Computed values

At the HSE06 level, oxygen-site fluorine adjacent to a hafnium vacancy defect (F_O–v_Hf) in polar orthorhombic hafnium oxide (space group No. 29) (remark: F_O–v_Hf can rearrange into a lower defect; v_Hf(-4) may not be converged; v_Hf can rearrange into a lower defect) shows a binding energy for F_O[+] + v_Hf[4−] ⇌ (F_O-v_Hf)[3−] (energy released on pairing) of 1.72 eV.